Relaxed structures from a DFT study of a regular C-O bond near the interface of SiO2 on 4H-SiC(1-100)

They can include metastable forms and reference structures, such as a clean host or a free molecule. Learned potentials proposed many of the starting structures, and made any amorphous part.

A reaction's end (C80H6O69Si112), relaxed in HSE06:
267
Lattice="12.3112 0 0 0 10.0772 0 -0.1149 0.7693 25.09" pbc="T T T"
Si 7.605 5.162 0.189
Si 4.508 5.277 0.19
C 7.748 7.067 0.203
C 1.468 7.172 0.25
C 4.587 7.189 0.166
H 3.011 10.019 0.186
Si 1.458 5.282 0.324
Si 10.724 5.136 0.369
C 10.724 7.028 0.383
Si 6.072 2.686 1.15
Si 3.005 2.777 1.131
C 9.126 4.533 1.141
C 6.055 4.572 1.057
Si 3.034 7.753 1.141
Si 6.146 7.765 1.062
Si 12.272 2.637 1.17
Si 9.159 2.688 1.242
C 12.278 4.524 1.184
C 3.013 4.67 1.194
Si 9.192 7.748 1.212
Si 12.26 7.749 1.199
C 3.019 9.621 1.21
C 6.144 9.648 1.174
C 9.166 9.644 1.198
C 12.211 9.627 1.21
Si 4.568 0.195 2.033
C 1.507 2.077 2.038
C 4.527 2.094 2.012
Si 1.475 0.184 2.053
Si 7.638 0.182 2.103
Si 10.698 0.176 2.109
C 7.605 2.078 2.078
C 10.719 2.07 2.082
Si 6.083 5.209 2.88
Si 9.15 5.202 2.925
C 3.027 7.128 2.926
C 6.122 7.108 2.858
Si 3.017 5.242 2.956
Si 12.256 5.189 2.956
C 9.179 7.097 2.959
C 12.259 7.09 2.955
Si 1.486 2.696 3.82
Si 4.541 2.7 3.804
Si 7.617 2.696 3.835
Si 10.712 2.692 3.841
C 1.484 4.585 3.847
C 4.557 4.591 3.809
C 7.612 4.584 3.806
C 10.698 4.58 3.82
Si 1.486 7.736 3.832
Si 4.576 7.742 3.788
Si 7.633 7.725 3.819
Si 10.719 7.721 3.845
C 1.472 9.624 3.829
C 4.566 9.631 3.811
C 7.636 9.613 3.855
C 10.706 9.61 3.862
Si 3.018 0.173 4.704
Si 6.091 0.177 4.715
Si 9.17 0.171 4.737
Si 12.251 0.173 4.726
C 3.015 2.07 4.704
C 6.077 2.07 4.698
C 9.164 2.068 4.712
C 12.255 2.07 4.711
Si 1.472 5.214 5.62
Si 4.553 5.216 5.585
Si 7.619 5.215 5.588
Si 10.701 5.212 5.598
C 1.479 7.108 5.612
C 4.564 7.112 5.574
C 7.629 7.106 5.593
C 10.71 7.103 5.614
Si 3.007 2.693 6.475
Si 6.079 2.692 6.468
Si 9.163 2.693 6.48
Si 12.243 2.693 6.484
C 3.017 4.584 6.496
C 6.081 4.58 6.467
C 9.163 4.583 6.476
C 12.232 4.582 6.495
Si 3.026 7.729 6.485
Si 6.095 7.734 6.478
Si 9.168 7.73 6.491
Si 12.245 7.73 6.503
C 3.012 9.618 6.481
C 6.091 9.621 6.484
C 9.171 9.618 6.503
C 12.246 9.618 6.497
C 4.542 2.066 7.344
C 1.467 2.066 7.361
C 7.619 2.067 7.35
C 10.701 2.073 7.364
Si 1.473 10.25 7.375
Si 4.549 10.248 7.361
Si 7.63 10.251 7.372
Si 10.71 10.252 7.385
Si 6.078 5.212 8.235
C 6.101 7.104 8.248
Si 3.014 5.209 8.283
Si 9.162 5.216 8.254
Si 12.222 5.21 8.277
C 3.026 7.104 8.27
C 9.166 7.107 8.265
C 12.236 7.104 8.284
Si 1.451 2.679 9.135
Si 4.533 2.691 9.106
Si 7.612 2.694 9.117
Si 10.691 2.699 9.137
C 1.449 4.571 9.143
C 7.611 4.582 9.092
Si 1.477 7.729 9.147
C 4.553 9.604 9.125
C 7.636 9.62 9.144
C 4.566 4.582 9.169
C 10.679 4.591 9.191
Si 4.581 7.72 9.152
Si 7.632 7.735 9.151
Si 10.69 7.731 9.175
C 1.466 9.617 9.152
C 10.711 9.617 9.16
C 3.006 2.043 9.983
C 6.059 2.055 9.963
C 9.148 2.067 9.994
C 12.215 2.076 10.024
Si 3.02 10.223 10.016
Si 6.083 10.249 9.996
Si 9.177 10.261 10.032
Si 12.24 10.251 10.06
Si 7.604 5.22 10.838
Si 1.444 5.213 10.907
C 1.484 7.106 10.916
C 4.628 7.1 10.945
C 7.641 7.119 10.935
Si 4.608 5.202 10.979
Si 10.669 5.239 10.997
C 10.672 7.129 10.98
Si 2.97 2.683 11.73
Si 6.024 2.662 11.713
C 2.996 4.569 11.733
Si 9.162 2.67 11.762
Si 12.208 2.71 11.807
C 9.076 4.551 11.773
Si 3.063 7.682 11.776
Si 12.247 7.731 11.791
Si 6.144 7.791 11.844
C 3.036 9.562 11.792
C 6.095 9.665 11.766
C 9.187 9.679 11.82
C 6.169 4.535 11.853
C 12.21 4.615 11.894
Si 9.142 7.805 11.856
C 12.248 9.59 11.859
C 1.433 2.009 12.537
C 7.571 2.108 12.604
Si 7.617 10.325 12.646
C 4.494 2.086 12.673
C 10.682 2.06 12.669
Si 1.512 10.222 12.651
Si 4.55 10.268 12.666
Si 10.734 10.267 12.773
O 8.66 4.95 13.127
O 3.193 6.902 13.23
O 12.246 7.057 13.288
Si 2.961 5.296 13.424
Si 7.129 4.431 13.513
O 6.388 7.502 13.477
O 8.969 7.57 13.492
H 1.448 2.359 13.57
Si 0.055 5.458 13.589
H 10.661 2.481 13.683
O 7.325 2.821 13.843
O 1.531 5.106 14.142
H 4.585 9.785 14.066
O 1.72 9.688 14.181
O 7.6 9.741 14.168
O 4.009 4.424 14.288
Si 7.67 8.12 14.326
Si 4.095 2.783 14.35
O 10.863 9.804 14.351
O 2.642 2.308 14.922
O 6.543 5.034 14.858
O 11.409 5.129 14.851
H 2.568 1.515 15.472
O 5.051 2.421 15.589
Si 1.854 8.992 15.626
O 2.912 7.76 15.752
O 7.73 7.885 15.923
Si 11.273 9.438 15.881
O 0.334 8.55 15.996
Si 11.528 4.734 16.416
Si 6.306 5.223 16.443
O 11.158 3.164 16.506
O 5.27 6.479 16.531
O 10.042 8.747 16.643
O 2.478 10.181 16.594
O 11.652 0.68 16.711
Si 4.115 7.545 16.845
O 7.812 5.313 16.95
Si 4.573 2.953 17.054
O 0.712 4.923 17.053
O 4.749 9.043 17.092
O 3.22 3.84 17.174
Si 8.578 8.4 17.239
O 10.446 5.538 17.297
O 5.733 4.02 17.386
Si 11.85 2.059 17.456
O 1.1 2.426 17.675
Si 3.728 10.188 17.667
Si 1.746 3.91 17.81
O 4.377 1.574 17.895
Si 8.986 5.582 17.99
O 7.827 9.664 17.978
O 3.341 7.134 18.211
O 8.739 7.174 18.327
O 11.187 2.1 18.915
O 8.884 4.405 19.116
O 3.203 9.645 19.097
O 1.913 4.315 19.365
Si 3.362 8.08 19.528
Si 8.043 10.24 19.513
O 9.613 9.842 19.66
O 7.906 1.826 19.772
O 4.827 7.873 20.157
Si 8.582 3.292 20.285
O 2.095 7.708 20.425
O 11.712 8.204 20.355
Si 11.338 2.184 20.521
O 7.035 9.356 20.487
Si 1.267 4.36 20.843
Si 10.692 9.412 20.777
O 9.952 2.842 21.022
O 0.244 3.12 21.002
O 0.465 5.772 20.986
Si 0.641 7.382 21.044
O 11.55 0.68 21.092
Si 6.12 8.117 21.086
O 6.926 6.712 21.249
O 7.809 4.215 21.412
O 2.463 4.168 21.948
O 9.698 8.985 21.968
Si 7.796 5.671 22.159
O 9.233 6.446 22.353
O 5.489 8.372 22.546
O 0.642 7.884 22.567
Si 9.377 7.9 23.085
O 2.92 8.975 23.139
Si 2.733 4.512 23.504
Si 4.457 8.936 23.632
O 7.306 5.476 23.707
Si 1.39 8.784 23.66
O 0.735 10.287 23.703
O 4.077 5.424 23.771
O 4.939 10.501 23.761
O 7.621 0.895 23.882
O 10.464 0.861 23.918
O 1.44 5.411 23.916
O 8.004 8.241 23.926
H 10.657 5.493 24.047
O 10.649 8.108 24.071
Si 11.955 1.023 24.585
Si 6.148 1.117 24.575
Si 9.042 1.199 24.626
O 2.843 3.262 24.574
O 12.194 2.639 24.783
O 5.936 2.723 24.762
O 9.053 2.819 24.832
